| Formula | Functional | Remark | Energy difference between the Cl interstitial or interstitialcy and the most stable state of Cl there [eV] |
|---|---|---|---|
| chlorine diffusion along the Σ=5 (001) twist boundary of face-centred cubic Rh | RPBE | the same calculation in r2SCAN missed its lab check; may depend on the cell's width | 0.98 |